r²SCAN gives AlGa2Ag8 (C2/m, monoclinic) a states at the Fermi level of 0.27 per eV per atom.